Calculated properties

Formula  Space group  Case  Theory  Remark  Result
Ca3Mg3Zn2  P-62m  -  PET-OMAD-S (machine-learned potential)  -  incompressibility 31 GPa
Ba₂ZrPbO₆  #87  -  PET-OMAD-S (machine-learned potential)  without LO-TO splitting  ω_max(Γ) 700 cm⁻¹
LiSrP  #166  -  PET-OMat-S (machine-learned potential)  -  incompressibility 33 GPa
Sc₂HgIn  #225  -  SevenNet-0 (machine-learned potential)  -  volume per atom 22.5 Å³/atom
Mg₂HfTiAg₈  #71  -  DFT-LDA  -  near-Fermi-level density of states (DOS, window half-width ≈ 0.4 eV) 0.445 states/eV per atom
Ge2AsP  I41md  -  r2SCAN meta-GGA  -  near-Fermi-level density of states (DOS, window half-width ≈ 0.4 eV) 0.220 states/eV per atom; largest normal-mode wavenumber at the simulation cell's Brillouin-zone center 322.8 cm⁻¹; E_mix (ref. GeP and GeAs, both I4mm) 14.31 meV/atom
BaY₃  #123  -  r2SCAN meta-GGA  -  basal-plane ρλ 12.49 10⁻¹⁶ Ω m²; product of resistivity and electron mean free path along the c direction 28.93 10⁻¹⁶ Ω m²
Al3Tl2P3S3  Pm  -  r2SCAN meta-GGA  doubtful  direction-averaged hole mass mh (harmonic mean) 1.387 m_e
copper aluminum telluride  #6  pressure: 0.5 GPa  rVV10  without LO-TO splitting  ω_max(Γ) 324 cm⁻¹
KGaSe₂  #15  -  HSE06+BSE  -  ground-state direct-exciton binding energy 0.744 eV; refractive index at 589 nm including excitonic effects 2.434
SrMg2La  P4/mmm  -  vdW-DF3-opt2  -  softest optical mode frequency at q = 0 (negative if unstable) 78.58 cm⁻¹
Sr3ZnN2O  P4/mmm  -  MACE-MPA-0+D3(BJ) (machine-learned potential)  -  softest optical mode frequency at q = 0 (negative if unstable) 77.48 cm⁻¹
magnesium indium oxide  #63  -  HSE06 hybrid DFT  -  calculated band gap Eg 2.97 eV
NaLiTe  #129  -  MACE-MPA-0 (machine-learned potential)  -  Voigt–Reuss–Hill shear modulus 14.54 GPa; Young's modulus E in the Hill approximation 36.62 GPa; single-crystal elastic constant C11 55.28 GPa; single-crystal elastic constant C12 5.74 GPa; single-crystal elastic constant C13 15.18 GPa; single-crystal elastic constant C33 45.00 GPa
RbLi₂YCl₆  #148  pressure: 2 GPa  revM06  -  calculated minimum vertical band gap 8.456 eV
MnHg₃Se₄  #111  -  PBEsol+DMFT  -  largest persistent d-electron local moment in the paramagnet 4.786 μ_B; largest equal-time local magnetic moment of any d shell 4.809 μ_B